Calculated properties

| Crystal | Space group | Case | expt. | Method | Total magnetic moment per atom [μ_B/atom] |
|---|---|---|---|---|---|
| TiIn2AlO6 | R3 | - | - | DFT-LDA | 0.08 |
| FeIr2Al3 | P4/mmm | - | - | r2SCAN meta-GGA | 0.02 |
| AgMnF3 | Pm-3m | lattice fixed to that of AgZnF3 | - | r2SCAN meta-GGA | 0.97 |
| Cs2CaMn2Te4 | C2/m | - | - | DFT (PBEsol) | 0.00 |
| Mn8Co10NiPd | I4/mmm | -2.4% (001) biaxial strain | - | DFT (PBEsol) | 1.66 |
| ScNbMnFe | P42/mmc | +4.5% (001) biaxial strain | - | DFT (PBEsol) | 0.16 |
| K4NiO4 | C2/m | FM state | - | optB88-vdW | 0.22 |
| Mn2FeCoC4 | I-4 | [001] axis strained uniaxially by -1.2% | - | HSE06 hybrid DFT | 0.67 |
| Pt2PdMn3 | P3m1 | FM state | - | r2SCAN meta-GGA | 2.08 |
| iron (Fe) | Fm-3m | applied [001]–[110] shear of +1.2% | unstrained Fe (Im-3m): saturation moment per atom 2.221 μB (0 K) | PBEsol+SOC | 0.41 |
| Ti3Si | Fm-3m | - | - | HSE06 hybrid DFT | 0.48 |
| MgCoZn4O6 | P3 | - | - | r2SCAN meta-GGA | 0.25 |